Calculated properties

crystal; space group; case; theory; remark; net μ_spin per cell [μ_B]; highest spin magnetic moment among all atomic sites [μ_B]
InGa2Al3Te6; -; neutral Ga vacancy in a sheet, 36-atom cell; DFT-PBE; -; 0.993; 0.085
Mg2Br3I; P3m1; Au substituting for Mg (next to 6 Br), 1 in 8; PBE+D3; doubtful: the moment doesn't fit the electron count, so bands are partly filled on this k-mesh; 0.783; 0.294